According to SCAN, BaSr2Tl3S3Cl3 in Cm (remark: doubtful: it includes the strain energy of another functional's geometry) has a mixing enthalpy with respect to R3m SrTlSCl and R3m BaTlSCl of -0.437 meV per atom.